[r2SCAN+rVV10] otherwise clean Si(001)-2×1, reaction CH2* → CH* + H* (decomposition of an adsorbed fragment; the group's H moves to a surface Si atom that is two bonds from its site) bridging the two atoms of one dimer (Si and Si), 2.36 nm² cell (remark: this method missed its lab check on barriers): activation barrier = 2.27 eV, reverse barrier = 1.68 eV
[HSE06-D3(BJ)//r2SCAN+rVV10] α-cristobalite SiO2(101) with 4.9 single silanols per nm², reaction O-Hf(OMe)3* + H2S → O-Hf(OMe)2(SH)* + MeOH (co-reactant's ligand exchange; following O-H* + Hf(OMe)4 → O-Hf(OMe)3* + MeOH; the grafted Hf is bonded to one O and one OH of the surface), 1.63 nm² cell (remark: r2SCAN+rVV10 missed its lab check on barriers): activation barrier (from the adsorbed state) = 0.22 eV, transition-state energy (relative to the separated reactants) = -0.19 eV, reverse barrier (from the adsorbed products) = 0.41 eV, overall barrier (largest rise from any state to a later one, desorption included) = 0.79 eV